Computed values

PtZn (space group P$\bar{6}$m2, No. 187) was studied in r2SCAN meta-GGA, where its density of states within about 0.2 eV of the Fermi level equals 0.436 states/eV per atom, its mean Fermi velocity equals 8.048 10⁵ m/s, its Drude plasma energy (mean over directions) equals 7.837 eV, its Drude plasma energy (in the basal plane) equals 7.152 eV, its Drude plasma energy (along c) equals 9.052 eV and its resistivity times mean free path, ρλ (mean over directions) equals 7.714 10⁻¹⁶ Ω m².

Within DFT (PBEsol), AlBN2 (space group Cm) is found to have a hole mass (harmonic mean over directions) of 0.837 m_e, a shear modulus (Hill average) of 165.6 GPa, a Young's modulus (Hill average) of 410.6 GPa, a highest zone-centre vibration of the computed cell of 991.5 cm⁻¹, an energy of mixing from AlN and BN in the P63mc structure of 333.0 meV/atom and a Poisson's ratio (Hill average) of 0.240.

As$_{2}$Ga$_{2}$InSb (space group I$\bar{4}$m2, No. 119) was studied in optB88-vdW, where its lowest optical phonon at the zone centre (negative if imaginary) equals 56.35 cm⁻¹.

Within MACE-MPA-0 (machine-learned potential), C$_{2}$SiTa (space group P$\bar{4}$m2, No. 115) is found to have a volume of 12.1 Å³/atom.